Simulation summary

With r2SCAN+rVV10, we obtain for CaCeGe2 (space group Cmcm) a V/N of 25 Å3/atom. Calculations on Ruddlesden-Popper Ba2O4Sn with derived from r2SCAN+rVV10, and from the RPA on the lowest face (on RPBE's orbitals, with r2SCAN+rVV10's relaxation) yield a Griffith critical stress intensity factor from the random-phase approximation of 0.426 MPa √m. Calculations on Ca2BiF2 (space group I4/mmm) with r2SCAN yield a net magnetization of 0.0 μ_B/atom. Calculations on CrIn24O72Si23 (space group C2) with r2SCAN (remark: the magnetic order is undecided) yield a net magnetization of 0.0 μ_B/atom. Calculations on Hf4N (space group C2/m) with r2SCAN yield an elastic shear modulus of 91 GPa and an E-modulus of 225 GPa. Calculations on Ba2TiSi2O8 (space group P4bm) with r2SCAN+U ΔSCF, scaled to measurement yield an estimated position of the lowest-energy 4f–5d absorption of trivalent cerium of 3.71 eV. With HSE06, we obtain for C36Ga11InN12Si36 (space group Cm) a bandgap calculated with spin–orbit coupling (SOC) of 3.57 eV. With r2SCAN, we obtain for the (131) TaW5 surface (space group Cmmm) a γ_surf of 3.5 J m-2. With r2SCAN, we obtain for Al8Ir2V (space group C2/m) a calculated energy band gap of 0.0 eV. With r2SCAN, we obtain for the (21-30) surface of VAl5 (space group P6322) an electron work function of 4.2 eV. With r2SCAN, we obtain for the (001) Fe4Ni5Zn surface (space group Pmmm) a γ_surf of 2.0 J m-2. Calculations on Co as a dilute alloying solute in Nb5Si3 (space group I4/mcm) with r2SCAN yield a Co solution enthalpy of -0.15 eV, a solution energy of Co referenced to its chemical potential at saturation of 0.12 eV and a relaxation volume of the Co solute of -1.1 Å³. With r2SCAN+rVV10, we obtain for the (110) ClF47Mo8 surface (space group I4mm) a γ_surf of 0.1 J m-2. With r2SCAN, we obtain for the (101) La5Si4 surface (space group P41212) a γ_surf of 0.9 J m-2. Calculations on the (110) Cu2O5Y2 surface (space group Pna21) with r2SCAN+U yield a γ_surf of 1.2 J m-2. With r2SCAN, we obtain for BW3 (space group Cmcm) a mass per unit volume of 17.59 g/cm^3, an energy relative to competing phases of 77 meV per atom, an atomization energy per atom of 7.65 eV atom⁻¹ and an electronic density of states at the Fermi level N(EF) of 0.49 per eV per atom.